DFT results

| Compound | Space group | System | lab value | Method | Remark | Electron affinity [eV] |
|---|---|---|---|---|---|---|
| Sb3GaSe4Te2 | Cm | ultrathin sheet, 1 monolayer | - | DFT-LDA | doubtful | 4.69 |
| NiPt3S4(110) surface | Pmmm | 6.0-Å-thick slab | - | GGA-PBE | - | 5.42 |
| B6N3As2P(10-10) surface | P31m | 8.9-Å-thick slab | - | GGA-PBE | - | 4.14 |
| ordered Hf0.5Ti0.5O2 | - | film, in (001) orientation,, thickness ≈ 7 Å, indices referred to the ordered cell, Te substituted for the outermost O | - | GGA-PBEsol | - | 4.66 |
| MoSeTe | R3m | ultrathin sheet, 1 monolayer | - | optB86b-vdW | doubtful | 4.41 |
| Cd2SrP2 | - | film, in (0001) orientation,, thickness ≈ 15 Å, indices referred to the ordered cell, Mg substituted for the outermost Cd | - | GGA-PBEsol | - | 2.85 |
| ScNaSTe(11-20) surface | R3m | 6.0-Å-thick slab | - | MS2 | - | 3.51 |
| wurtzite InAs(10-10) surface | P6_3mc | 11.3-Å-thick slab | InAs (zincblende, F-43m): electron affinity = 4.9 eV (298 K) | HSE06 hybrid DFT | - | 4.13 |
| hexagonal diamond Si(11-20) surface | P6_3/mmc | H-terminated 3.8 Å slab | - | PBE0@PBE | - | 1.90 |
| BiSc2SbSe4Te2 | Cm | ultrathin sheet, 1 monolayer | - | LAK | doubtful | 2.91 |
| In3PAs2(11-20) surface | P3m1 | 8.5-Å-thick slab | - | PW91 | - | 4.04 |
| CuPt-ordered Ga0.5Al0.5As(11-20) surface | - | 10.1-Å-thick slab | - | GGA-PBE | - | 4.30 |